Q: What does r2SCAN+rVV10 give for the reaction HfCl4 → HfCl3* + Cl* (opening one of the surface's Si-O bonds) on Cl-terminated α-cristobalite SiO2(101) (4.9 Cl/nm²) (1.63 nm² supercell) (remark: this method missed its lab check on barriers)?
A: The activation barrier (from the adsorbed state) is 2.44 eV and the transition-state energy (relative to the separated reactants) is 2.07 eV.

Q: What does HSE06-D3(BJ)//r2SCAN+rVV10 give for the reaction Cl* + H* → HCl(g) (recombinative desorption) at the two atoms of one dimer (Si-Cl and Si-H) on otherwise clean Si(001)-2×1, strained by +3.0% in its plane (2.51 nm² cell) (remark: r2SCAN+rVV10 missed its lab check on barriers; a bare dimer is flat rather than buckled in some state; no saddle was found; on this stretched face a flat dimer may be lower)?
A: The activation barrier is 2.92 eV.